Simulation summary

Ti4Co2AlGa5 (I4mm)
functional: PET-OMat-S (machine-learned potential)
shear modulus (VRH average): 68.41 GPa
VRH Young's modulus: 173.9 GPa
maximum zone-centre phonon frequency ω_max of the modelled cell: 327.4 cm⁻¹
E_mix (ref. Ti2CoAl3 and Ti2CoGa3, both P4/mmm): -10.82 meV/atom
νH: 0.271
longitudinal wave speed cL in a polycrystal: 5.781 km/s

Zn6SeS5 (P31m)
functional: PBEsol
theoretical E_gap: 1.97 eV

BeHgMg2S4 (R3m)
functional: r2SCAN
wavenumber of the lowest-lying optical phonon at the Brillouin zone centre (negative if imaginary): 27.90 cm⁻¹
mean electronic dielectric constant ε∞: 4.898
n∞ (orientational average): 2.213

Ru2Al3 (I4/mmm)
functional: PBEsol
mean density of states in a window of roughly ±0.2 eV centred on EF: 0.280 states/eV per atom
directionally averaged bare plasma frequency: 4.310 eV
basal-plane Drude plasma energy ħω_p: 4.844 eV
unscreened plasma frequency along c: 2.969 eV
directionally averaged resistivity–mean free path product: 16.75 10⁻¹⁶ Ω m²
bulk resistivity × MFP, basal plane: 13.61 10⁻¹⁶ Ω m²